Computed values

compound & space group & system & functional & result \\
\hline
cubic ZrC & - & Ag at the Zr position, substituted fraction x = 1/16 & PBEsol & density of states within about 0.4 eV of the Fermi level 0.228 states/eV per atom \\
monoclinic Bi$_{4}$Se$_{2}$S & C2/m & - & PBEsol+D3(BJ) & density of states within about 0.4 eV of the Fermi level 0.159 states/eV per atom \\
rhombohedral FeCo$_{3}$Si$_{4}$ & R3 & As at the Si position (next to 6 Co, 1 Fe and 6 Si), substituted fraction x = 1/16 & HSE06 & density of states within about 0.4 eV of the Fermi level 0.102 states/eV per atom; spin polarisation near the Fermi level 97.84 %; net spin moment of the cell 13 μB; largest spin moment on one atom 1.292 μB \\
rock-salt HfC & Fm-3m & Cd at the Hf position, substituted fraction x = 1/16 & PBEsol & density of states within about 0.4 eV of the Fermi level 0.224 states/eV per atom \\
tetragonal La$_{4}$Ni$_{3}$O$_{8}$ & I4/mmm & Fe at the Ni position (site 1 of 2), substituted fraction x = 1/6 & r2SCAN & density of states within about 0.4 eV of the Fermi level 0.100 states/eV per atom; spin polarisation near the Fermi level 12.93 %; net spin moment of the cell 7.981 μB; largest spin moment on one atom 3.335 μB \\
monoclinic Ag$_{7}$AuAlGeSb & Cm & - & HSE12s & density of states within about 0.4 eV of the Fermi level 0.260 states/eV per atom \\
B19 TiPd & - & Nb at the Ti position, substituted fraction x = 1/16 & PBEsol & density of states within about 0.4 eV of the Fermi level 1.152 states/eV per atom \\
cubic Ir$_{7}$Ga & Fm-3m & - & r²SCAN+rVV10 & density of states within about 0.4 eV of the Fermi level 0.783 states/eV per atom \\
CuNi5Se8 & F-43m & Sn substituting for Ni (4-fold site), 5% Sn & r²SCAN+rVV10 & density of states within about 0.4 eV of the Fermi level 0.616 states/eV per atom \\
cubic CaCu$_{7}$O$_{12}$ & Im-3 & - & LDA & density of states within about 0.4 eV of the Fermi level 0.575 states/eV per atom \\
rhombohedral Sr$_{2}$Mo$_{12}$PS$_{15}$ & R3 & - & TM & density of states within about 0.4 eV of the Fermi level 0.504 states/eV per atom \\
Nb3Si2 & P4/mbm & Cd substituting for Si, 1 in 12 & r²SCAN+D3(BJ)-ATM & density of states within about 0.4 eV of the Fermi level 0.499 states/eV per atom \\
La2Pd2In & P4/mbm & Pt substituting for Pd, 1 in 12 & HISS & density of states within about 0.4 eV of the Fermi level 0.499 states/eV per atom \\
orthorhombic Ba$_{2}$Au$_{4}$Sn$_{3}$Sb & C222 & Ca at the Ba position, substituted fraction x = 1/6 & r2SCAN & density of states within about 0.4 eV of the Fermi level 0.406 states/eV per atom \\
trigonal WMoCuAl$_{9}$ & P312 & - & HSE06 & density of states within about 0.4 eV of the Fermi level 0.400 states/eV per atom \\
monoclinic Nb$_{2}$TeS$_{2}$ & Cm & - & SCAN+rVV10 & density of states within about 0.4 eV of the Fermi level 0.333 states/eV per atom \\